DFT-HSE06 gives the F_N–Li_Ga complex in gallium nitride (charge +1, spin 1/2, about Cs symmetry, nucleus: F with 1 Li at 2.07 Å and 3 Ga at 2.13 to 2.26 Å, part of the defect, 3.42 Å from the atom with the most spin) a Voronoi spin population of the atom of 0.001 electrons and a PAW-sphere p spin population of the atom of 0.001 electrons. DFT-HSE06 predicts that Mg on Al's site next to Y on Al's site in alpha-Al2O3 (R-3c) (charge +1, spin 1, about C1 symmetry, nucleus: O with 3 Al at 1.89 to 1.95 Å, 1 O at 2.16 Å and 1 Mg at 2.41 Å, 2.76 Å from the atom with the most spin) has an isotropic ¹⁷O HFCC of -29.9 MHz, an A_dip(¹⁷O) (A∥ = A_iso + 2A_dip) of -48.8 MHz, an eQV_zz/h at the ¹⁷O nucleus of -9.49 MHz, a η of 0.23, a Voronoi spin population of the atom of 0.607 electrons and an integrated s spin density inside the atomic PAW sphere of 0.012 electrons. r2SCAN with half a core hole gives an O atom (neighbours Zn at 1.83 Å (which has 4 O), Zn at 1.90 Å (4 O), In at 2.04 Å (5 O)) in amorphous mixed oxide of indium, gallium and zinc in the atomic proportions 1:1:2 (defect-free, quenched sample 6, 1 eV broadening, energy scale calibrated to ZnO's measured peak) (remark: such values missed their lab check; a learned potential made the glass) a X-ray absorption onset E_onset at the O K edge (0.25 Mb criterion) of 531.91 eV, a centre of gravity of the oxygen K-edge X-ray absorption spectrum over 528–548 eV of 538.55 eV and an O K-edge NEXAFS peak energy (sole peak) of 537.1 eV. r2SCAN on r2SCAN+rVV10 geometries gives the reaction Si-O + H2 → Si-H + H-O of one molecule with one Si-O bond in amorphous SiOₓ with x = 1.75 (modelled as Si40O70) (mean over 3 typical bonds) (remark: the same calculation in r2SCAN+rVV10 missed its lab check on reaction energies; the glass is a bond-switching model) a ΔrE relative to the infinitely separated molecule and glass, negative if exoergic of 1.82 eV. DFT-r2SCAN predicts that an O atom (bonded to 2 Ga and 1 Zn; 3.25 Å from the defect) at an O vacancy (charge 0; the missing O was bonded to 1 Ga and 2 Zn; nearest metals Ga at 1.4 Å, Zn at 1.5 Å, Zn at 1.8 Å, Ga at 3.3 Å and Ga at 3.4 Å) in a-Ga-Zn-O (cation ratio Ga:Zn = 1:1) (remark: not checked against measurements; a learned potential made the glass; with the core hole its sign may differ) has an initial-state O 1s core-level binding energy shift relative to the O average in the defect-free film of 0.07 eV and a change in the atom's initial-state O 1s binding energy on introducing the defect of 0.08 eV. r2SCAN+rVV10 gives dicobalt hexacarbonyl tert-butylacetylene adsorbed on fluorinated bixbyite In2O3(111), with 3.4 bridging F per nm² (coverage 0.56 per nm², intact) a net QTAIM charge of the adsorbate of 0.00 e and a vacuum level shift ΔE_vac due to adsorption of -0.22 eV. DFT-r2SCAN gives an O atom (bonded to 3 In and 1 Zn at 1.97 to 2.25 Å) in amorphous In-Ga-Zn oxide (In:Ga:Zn = 5:1:3) (defect-free, quenched sample 5) (remark: such values missed their lab check; a learned potential made the glass) a ¹⁷O quadrupolar coupling constant C_Q of -1.93 MHz and a quadrupole asymmetry parameter η of 0.87. HSE06 on r2SCAN geometries predicts that an O atom (bonded to 3 In and 1 Zn at 1.99 to 2.40 Å) in a-In-Zn-O (cation ratio In:Zn = 1:2) (defect-free, quenched sample 5) (remark: such values missed their lab check; a learned potential made the glass) has a ¹⁷O quadrupolar coupling constant C_Q of -2.03 MHz. r2SCAN+rVV10 predicts that the reaction La-O + H2S → La-SH + H-O of one molecule with one La-O bond in La2Si2O7 glass (at one 2.41 Å bond picked for a low transition state, with the attacked La bonded to 7 O, and the leaving O to 1 Si and 2 La at angles of 97° and 121° to the bond, at the transition state) (remark: a learned potential made the glass; other bonds change too; the attacked bond doesn't fully break) has a net atomic charge on the attacked La (Bader) of 2.23 e, a q_Bader(leaving O) of -1.49 e, an atoms-in-molecules (AIM) net charge of the molecule's sulfur of -0.40 e and a net Bader charge on the transferring H of 0.34 e. LAK on r2SCAN geometries gives an O atom (bonded to 2 In and 2 Ga; 3.80 Å from the defect) at interstitial H (charge +1; as a hydroxyl; nearest metals Ga at 2.5 Å, In at 2.7 Å, In at 2.7 Å, Ga at 2.8 Å and In at 3.1 Å) in a-In-Ga-O (cation ratio In:Ga = 1:1) (remark: such values missed their lab check; a learned potential made the glass) a ¹⁷O quadrupolar coupling constant C_Q of -2.74 MHz. DFT-r2SCAN predicts that interstitial Cd diffusion in trimolybdenum silicide (#223) has a net Bader charge of the Cd atom in the transition state of -0.59 e, a Cd magnetic moment at the saddle point of 0 μ_B, a relaxation volume at the saddle point of 28.9 Å³, a closest Cd-Si contact in the saddle-point configuration of 2.18 Å and a closest Cd-Mo contact in the saddle-point configuration of 2.42 Å. HSE06 ΔSCF predicts that an added N atom (bonded to 3 Si at 1.83 to 1.85 Å; 1.8 Å into the Si from the interface) at a Si dangling bond (backed by three Si) with N in place of the Si (charge 0; 1.8 Å into the Si from the interface) in a stack of nitrided SiO2 on (001) silicon (remark: atoms' shifts narrowly missed their lab check; one small model of the interface) has a Si-VBM-referenced N 1s binding energy Eb with single-line calibration to experiment of 397.20 eV. r2SCAN+rVV10 predicts that the band of the O-H stretch of OH bonded to Ga and In (one mode per cell) at the reacting site before the step O-H* + Si(OEt)4 → O-Si(OEt)3* + EtOH on amorphous InGaZnO4 surface carrying 6.9 × 10¹⁴ OH/cm² (1.2 nm² cell) (remark: not checked against measurements; one small patch, and a learned potential made the glass) has an infrared band strength per cell for out-of-plane polarisation of 13 km/mol. LAK on r2SCAN geometries gives an O atom (bonded to 1 In, 1 Ga and 2 Zn; 3.84 Å from the defect) at interstitial H (charge +1; as a hydroxyl; nearest metals In at 2.5 Å, In at 2.7 Å, In at 2.8 Å, Zn at 2.9 Å and Zn at 3.1 Å) in amorphous In-Ga-Zn oxide (In:Ga:Zn = 2:1:3) (remark: such values missed their lab check; a learned potential made the glass; the sign means little, as η is near 1) a ¹⁷O quadrupolar coupling constant C_Q of -2.57 MHz. DFT-HSE06 gives the S_C–Si_C complex in carbon (#227) (charge -1, spin 1/2, about Cs symmetry) a total spin population on the C atoms of 0.74 electrons, a total spin population on the S atoms of 0.25 electrons and a total spin population on the Si atoms of 0.01 electrons. DFT-r2SCAN predicts that S diffusion along the Σ27 (115)[1-10] symmetric tilt grain boundary in fcc Cu (remark: this method missed its lab check) has a diffusion activation energy along [1-10], including any defect formation of 0.74 eV, a diffusion activation energy along [55-2], including any defect formation of 1.13 eV, an activation energy in the easiest direction minus the bulk value of -0.73 eV and an activation enthalpy of s·δ·Dgb relative to volume diffusion, lowest-energy direction of -1.07 eV. DD-RSH-CAM predicts that the point defect Ag_Al in rhombohedral perovskite lanthanum aluminate has a shortest Ag–O bond length, q = +2 of 1.93 Å, an Ag displacement from the ideal lattice site, charge state +2 of 0.00 Å, a shortest Ag–O bond length, q = +1 of 1.94 Å, an Ag displacement from the ideal lattice site, charge state +1 of 0.00 Å, a shortest Ag–O bond length, q = 0 of 2.05 Å and an Ag displacement from the ideal lattice site, charge state 0 of 0.00 Å. DFT-PBEsol gives the band of the N-C stretch of CH2 bonded to C and N (the 4th highest in wavenumber of 4 such; one mode per cell) at the reacting site after the step Hf(NEtMe)4 → Hf(NEtMe)3* + NEtMe* on bare β-Si3N4(0001) (1.5 nm² cell) (remark: not checked against measurements; the product may have lower forms) an infrared band strength per cell for out-of-plane polarisation of 2.9 km/mol. r2SCAN ΔSCF on r2SCAN+rVV10 geometries predicts that an N atom (in C6H19AlN3; bonded to 2 C and Al) of reacted Al(NMe2)3 (turned into C6H19AlN3 (with H from the slab, on O)) on OH/H-terminated Si(100)-(2×1) (one of each per dimer, all OH on the same side of the dimer row) (coverage 0.85 per nm²) (remark: not checked against measurements; the surface is metastable, as it has a lower form; other products may be lower) has an Eb(N 1s) − Eb(1s of N bonded to 2 C and Al in gaseous Al(NMe2)3) of -0.90 eV, an initial-state part of the N 1s shift (relative to N bonded to 2 C and Al in gaseous Al(NMe2)3) of 0.11 eV and a final-state (screening) part of the N 1s shift (relative to N bonded to 2 C and Al in gaseous Al(NMe2)3) of -1.01 eV. RPBE//rev-vdW-DF2 predicts that the dissociation of adsorbed Ir(CH2CHCH2)3 into adsorbed Ir(CH2CHCH2)2(CH2CCH2) and H on CH3C-precovered Ir(111) (5.0 CH3C per nm²) (1.61 nm² cell) (remark: the barrier may be too low, as DFT didn't follow the whole path) has an ETS − E(separately adsorbed products) of 0.68 eV. rev-vdW-DF2 predicts that an ordered monolayer of the alkyne C14H26 (R-C≡CH → RCC* + ½ H2, R = dodecyl) on bare Pt(111) (remark: not checked against measurements; a small difference, which magnifies errors) has a grafting energy per additional molecule between grafting densities of 3.75 and 4.28 nm⁻² (negative = favourable) of -1.8 eV and a grafting energy per additional molecule between grafting densities of 4.28 and 5.00 nm⁻² (negative = favourable) of -1.9 eV. DD-r2SCAN predicts that Si on Hf's site next to a vacancy of O in HfZrO4 (Pc) (on the O site with 2 Hf + 1 Zr neighbours at a mean 2.11 Å, net spin 1 μB at charge +1 and 0 μB at charge 0, in a metastable form at charge +1) (remark: it has rearranged away from the named sites; one charge is never the lowest (negative U)) has a ΔQ in the one-dimensional configuration coordinate diagram (+1/0) of 3.30 amu^½ Å and a max. atomic displacement, +1/0 of 0.31 Å. r2SCAN+rVV10//rev-vdW-DF2 gives Al(C2H5)2Cl* → Al(C2H5)2* + Cl* on θ-CuAl2(101) (Al/Cu-terminated) (remark: the same calculation in rev-vdW-DF2 missed its lab check; the top lies below the separated reactants or products) an activation barrier relative to the adsorbed reactant of 0.09 eV and a transition-state energy relative to the gas-phase reactant of -1.58 eV. r2SCAN + a Boltzmann size-effect model gives LiIr3 (Imm2) (averaged over orientations, single crystal with fully diffuse surfaces) (remark: not checked against measurements; its bulk resistivity comes from a calculation that missed its lab check) an electrical resistivity at T = 295 K for a square cross-section interconnect line with 5 nm width of 33.9 μΩ·cm, an electrical resistivity at T = 295 K for a square cross-section interconnect line with 10 nm width of 24.9 μΩ·cm, an electrical resistivity at T = 295 K for a square cross-section interconnect line with 20 nm width of 20.4 μΩ·cm and an electrical resistivity at T = 295 K for a square cross-section interconnect line with 50 nm width of 17.9 μΩ·cm.